First-principles data

shorted FeCAP made of (001)-oriented Pca21 HfO$_2$ and (111)-oriented, carbon-terminated TaC electrodes, 8 cation planes thick, rock-salt TaC strained to fit the film, single domain, polarization counted from cubic fluorite by TASK on r²SCAN+rVV10 geometries (remark: the same calculation in r2SCAN+rVV10 missed its lab check; an electrode reconstructed; an interface reacted; includes any change in the interface's bonding) → change in the interfacial barrier E$_C$ − E$_F$ on ferroelectric switching (P away from minus toward the electrode) -0.95 eV